At the rev-vdW-DF2//r²SCAN+rVV10 level, the reaction Zr(NMe2)3* + F* + Ga(NMe2)3(g) → Zr(NMe2)4* + GaF(NMe2)2(g) at a top Zr atom (originally bonded to 6 F; already out on the surface, 6.4 Å from its lattice site) on fluorinated m-ZrO$_2$(-111) with 18.0 F/nm² (rebuilt surface, 1.33 nm² simulation cell) (remark: not checked against measurements; includes a rearrangement of the surface; the surface has many rebuilt forms, and lower ones may exist; the surface is metastable, as it has a lower form) shows a ΔE of ligand uptake of 0.26 eV. At the HSE06-D3(BJ)//r²SCAN+rVV10 level, the reaction Al* + CH3CN(g) → Al(CH3CN)* at the added Al atom (originally bonded to 5 F) on AlF$_3$/α-AlF$_3$(01-12) with one AlF$_3$ unit added (periodic surface cell, 1.92 nm² in area) (remark: not checked against measurements; a state may be metastable) shows a ΔE of ligand uptake of -0.77 eV.